formula  space group  case  method  remark  result
LiScRhSb  F4̄3m  gap: HSE06, wavelength: 365, period: 100, width: 30, height: 150  Meep, on PBEsol with the gap of HSE06  -  wire-grid extinction ratio at 365 nm 42.6 dB; wire-grid transmittance at 365 nm 61 %
CdSb₂Se₂S₂  C2/m  -  Meep, on r²SCAN+D4 with the gap of HSE06  -  wire-grid extinction ratio at 365 nm 38.8 dB; wire-grid transmittance at 365 nm 58 %
Zr2OsPtSb2  P-4m2  gap: HSE06, wavelength: 365, period: 100, width: 30, height: 150  Meep, on PBEsol with the gap of HSE06  -  wire-grid extinction ratio at 365 nm 52.1 dB; wire-grid transmittance at 365 nm 52 %
GaAlSb2  P-4m2  gap: own, wavelength: 365, period: 100, width: 30, height: 150  Meep, on r²SCAN with the gap of VASP's r²SCAN  -  wire-grid extinction ratio at 365 nm 46.6 dB; wire-grid transmittance at 365 nm 53 %
Ga₂Al₃O₈  C2/m  -  Meep, on r²SCAN  -  wire-grid extinction ratio at 365 nm 0.5 dB; wire-grid transmittance at 365 nm 92 %
GaAlBi₂  P4̄m2  -  Meep, on r²SCAN  -  wire-grid extinction ratio at 365 nm 50.9 dB; wire-grid transmittance at 365 nm 59 %
W2Re4CN  P-6m2  gap: HSE06, wavelength: 365, period: 100, width: 30, height: 150  Meep, on PBEsol  -  wire-grid extinction ratio at 365 nm 53.3 dB; wire-grid transmittance at 365 nm 57 %
ReAlSi  P4/nmm  -  Meep, on r²SCAN with the gap of HSE06  -  wire-grid extinction ratio at 365 nm 25.4 dB; wire-grid transmittance at 365 nm 47 %
YTaOsPtSb₂  Pmn2₁  -  Meep, on r²SCAN with the gap of HSE06  -  wire-grid extinction ratio at 365 nm 59.0 dB; wire-grid transmittance at 365 nm 59 %
PaRu3C  Pm-3m  -  Meep, on r²SCAN+rVV10  -  wire-grid extinction ratio at 365 nm 48.8 dB; wire-grid transmittance at 365 nm 58 %
Tc₃O₈  Pmma  gap: HSE06, wavelength: 365, period: 100, width: 30, height: 150  Meep, on r²SCAN  -  wire-grid extinction ratio at 365 nm 19.5 dB; wire-grid transmittance at 365 nm 68 %
GeSbSe₃  R3̄  -  Meep, on r²SCAN with the gap of HSE06  -  wire-grid extinction ratio at 365 nm 46.9 dB; wire-grid transmittance at 365 nm 60 %
ScTaIr₂Sb₂  I4̄2d  -  Meep, on r²SCAN with the gap of HSE06  -  wire-grid extinction ratio at 365 nm 52.4 dB; wire-grid transmittance at 365 nm 50 %
Ga₈Bi₃Sb₅  Pm  -  Meep, on r²SCAN+rVV10  -  wire-grid extinction ratio at 365 nm 39.8 dB; wire-grid transmittance at 365 nm 64 %
TaWSi4  P4/mmm  gap: HSE06, wavelength: 365, period: 100, width: 30, height: 150  an index that was given by hand  with an index that was given by hand  wire-grid extinction ratio at 365 nm 66.0 dB; wire-grid transmittance at 365 nm 58 %; film's refractive index n at 365 nm 3.97; film's extinction coefficient k at 365 nm 2.48
CuGe3Si  P-3m1  gap: HSE06, wavelength: 365, period: 100, width: 30, height: 150  Meep, on r²SCAN  -  wire-grid extinction ratio at 365 nm 41.6 dB; wire-grid transmittance at 365 nm 61 %
Sc₄NbV₃Ir₈Sb₈  C2  -  Meep, on r²SCAN with the gap of HSE06  -  wire-grid extinction ratio at 365 nm 58.3 dB; wire-grid transmittance at 365 nm 58 %
Y₂In₂Te₃Se  R3m  gap: own, wavelength: 365, period: 100, width: 30, height: 150  Meep, on r²SCAN with the gap of VASP's r²SCAN  -  wire-grid extinction ratio at 365 nm 43.8 dB; wire-grid transmittance at 365 nm 61 %
Y₆TaO₁₂  R3̄  -  Meep, on r²SCAN  -  wire-grid extinction ratio at 365 nm 0.0 dB; wire-grid transmittance at 365 nm 96 %
Al₂Te₅  I4/m  -  Meep, on r²SCAN+rVV10 with the gap of HSE06  -  wire-grid extinction ratio at 365 nm 31.3 dB; wire-grid transmittance at 365 nm 65 %
CuBeSi₃  R3m  -  Meep, on r²SCAN  -  wire-grid extinction ratio at 365 nm 45.2 dB; wire-grid transmittance at 365 nm 58 %
half-Heusler ScNiBi  -  -  Meep, on r²SCAN with the gap of HSE06  -  wire-grid extinction ratio at 365 nm 37.1 dB; wire-grid transmittance at 365 nm 63 %